Computed values

Calculations on an O atom (in CHO2; bonded to C, and to Ti of the surface; one of 2 alike) of the adsorbed product of the step OH* + HCOOH → O2CH* + H2O on hydroxyl-covered anatase TiO$_{2}$(001) with a terminal OH density of 4.7 × 10¹⁴ cm⁻² (coverage 0.78 per nm²) with PBEsol ΔSCF on r²SCAN+rVV10 geometries (remark: the real surface's full reconstruction is left out; the product may have lower forms) yield a core-level O 1s binding energy (from the vacuum level of the adsorbate-free surface, calibrated to one measured line) of 538.04 eV and a core-level O 1s binding-energy shift (relative to the substrate's own line) of 2.36 eV.
Calculations on a substitutional Gd impurity at the In site in ZnInGaO$_{4}$ in R3m (ordered model, neutral, 1e20 defects/cm³, averaged over directions) with HSE06 (partly with r²SCAN force constants) + T-matrix and Boltzmann transport (remark: the same calculation in r2SCAN missed its lab check; the real, disordered material conducts heat much less well) yield a lattice thermal conductivity at 300 K (with only the defect's mass change) of 23.8 W/(m K) and a lattice thermal conductivity at 300 K (with only the defect's force-constant change) of 23.8 W/(m K).
With HSE06 hybrid DFT, we obtain for a substitutional B impurity at the Si site neighboring an interstitial Na atom in alpha-quartz SiO$_{2}$ (charge -1, spin 1/2, about C1 symmetry, nucleus: O with 2 Si at 1.61 to 1.71 Å, 1.71 Å from the atom with the most spin) (remark: this charge is never the stable one) a principal ¹⁷O hyperfine value (smallest in size) of -95.3 MHz, a principal ¹⁷O hyperfine value (middle in size) of -97.8 MHz, a principal ¹⁷O hyperfine value (largest in size) of -165 MHz and a core-polarization part of the isotropic ¹⁷O hyperfine coupling of 16.5 MHz.
With RPBE//rev-vdW-DF2, we obtain for the reaction CH3OH* → CH2OH* + H* on Ru(0001) precovered with 5.9 Cl per nm² (1.02 nm² cell) (remark: any barrier to entering the layer is left out) an energy of the transition state relative to the gas-phase reactant of 0.95 eV.
With TASK, we obtain for an O vacancy in the interface region of SiO$_{2}$ on relaxed Si$_{0.25}$Ge$_{0.75}$(001) (1.5 Å into the amorphous SiO2 from interface 1, at a site bonded to 2 Si) (remark: one site in one model; not converged with the cell's size; the same calculation in HSE06 missed its lab check) an effective correlation energy U (charge +1) of -1.67 eV.
Calculations on an I atom (in H2ISi; bonded to Si, and to Ti of the surface) of the adsorbed product of the step SiH2I2 → SiH2I* + I* on bare TiN(100) surface (coverage 0.86 per nm²) with PBEsol ΔSCF on r²SCAN+rVV10 geometries (remark: its lab check passed, but had no case like this; the program warned about the relaxation's electronic state; the product may have lower forms) yield a core-level I 3d5/2 binding energy (from the Fermi level, calibrated to one measured line) of 620.16 eV.
With optB88-vdW//rev-vdW-DF2, we obtain for the elementary step Al(N(CH$_{3}$)$_{2}$)(ads) → Al(ads) + N(CH$_{3}$)$_{2}$(ads) on the mixed Al/Ru-terminated RuAl(110) surface (remark: the same calculation in rev-vdW-DF2 missed its lab check) an activation barrier from the adsorbed reactant of 0.81 eV.
With PBEsol on rescaled r²SCAN geometries, we obtain for argon trapped by the aluminum vacancy in TiAl in P4/mmm (remark: not checked against measurements; run without spin, though r2SCAN would give the crystal moments) a log10 of the vacancies per host atom needed to trap half of the Ar (100 °C) of -59.3, a log10 of the vacancies per host atom needed to trap half of the Ar (400 °C) of -33.2 and a log10 of the vacancies per host atom needed to trap half of the Ar (800 °C) of -21.1.
Calculations on the splitting of the silicon–hydrogen bond of SiH(SiH$_{3}$)$_{2}$–H (a cluster mimicking silicon) by HF dissolved in water (1 further explicit water, etchant at 1 mol/L, direct path with no adduct) with r²SCAN-D4/SMD//B3LYP-D4 (remark: this method missed its lab check; the change with temperature is unreliable) yield a log10 of the Eyring rate per bond in s⁻¹ (80 °C, 1 mol/L of etchant) of -7.9.
With r2SCAN meta-GGA, we obtain for Sb at the Σ19 (116)[1-10] symmetric tilt grain boundary in bcc Mo (one solute atom per 0.61 nm²) (remark: only its sign was checked against measurements) a Rice-Wang change in the work of separation per solute atom (negative if embrittling) (solute left where the cleavage finds it) of -1.41 eV and a change in the work of separation per area (solute left where the cleavage finds it) of -0.37 J/m².
With r²SCAN+rVV10//rev-vdW-DF2, we obtain for *CH$_{2}$CHCH$_{2}$ + *O → *CH$_{2}$CHCH + *OH on Pt(111) (remark: the same calculation in rev-vdW-DF2 missed its lab check) an activation barrier from the separately adsorbed reactants of 1.68 eV.
With r²SCAN + T-matrix and Boltzmann transport, we obtain for a substitutional Ti impurity at the C site in 4H-SiC in P6$_{3}$mc (4H polytype, hexagonal (h) C site, charge +1, 1 unpaired electron, Ti relaxed off the site, like an interstitial beside a vacancy, no free-carrier scattering, averaged over directions) (remark: this method missed its lab check on dopants that give free carriers; the defect's scattering is probably a little low; leaves out scattering by the defect's spin or reorientation; rough, as it's largely extrapolated to long waves) a lattice thermal conductivity at 300 K (1e21 defects/cm³) of 64.4 W/(m K).
Calculations on a Cl atom (in ClH2Si; bonded to Si) of reacted SiH2Cl2 (split into ClH2Si (on O) and Cl (on Zn)) on hydroxylated wurtzite ZnO(0001), with 5.6 bridging OH per nm² (coverage 0.92 per nm²) with PBEsol ΔSCF on r²SCAN+rVV10 geometries (remark: its lab check passed, but had no case like this; the slab has an unscreened polarization field; the slab's own field lowers the top's lines by roughly 0.2 eV against the substrate's; other products may be lower) yield a core-level Cl 2p3/2 binding energy (from the vacuum level of the adsorbate-free surface, calibrated to one measured line) of 203.12 eV.
With r2SCAN meta-GGA, we obtain for Ge on Sb's site at the Sb core of the 90° Shockley partial in GaSb in F-43m (Burgers vector 1/6⟨112⟩, line along ⟨110⟩, glide plane (111), core structure: glide set, with the double-period reconstruction, one defect per 17.3 Å of line) a distance from Ge to its nearest atom (at the core, charge -1) of 2.44 Å, a Löwdin charge of Ge (at the core, charge -1) of -0.06 e, a distance of its best site from the core's centre (charge -1) of 1.3 Å and an excess Voronoi volume of its best site in the clean core (charge -1) of 5.1 %.
With HSE06 ΔSCF on r²SCAN+rVV10 geometries, we obtain for a surface Al atom (bonded to 3 N, and to Cl of the adsorbate; level with the adsorbate-free surface's top heavy atom) beside reacted SiHCl3 (split into Cl2HSi (on Al and N) and Cl (on Al)) on bare AlN(10-10) (coverage 1.08 per nm²) (remark: its lab check passed, but had no case like this; its calibration, in a metal, may not carry over; other products may be lower) a core-level Al 2p3/2 binding energy (from the vacuum level of the adsorbate-free surface, calibrated to one measured line) of 78.66 eV.
Calculations on Co_Si at the 30° Shockley partial in Si in Fd$\bar{3}$m (Burgers vector 1/6⟨112⟩, line along ⟨110⟩, glide plane (111), core structure: glide set, with its core atoms paired along the line, one defect per 15.4 Å of line) with HSE06 on r²SCAN geometries (remark: the same calculation in r2SCAN missed its lab check; for the charge and state that HSE06 prefers) yield a binding energy to the dislocation (positive if they attract, charge -1) of 0.93 eV and a binding energy to the dislocation (positive if they attract, charge 0) of 0.63 eV.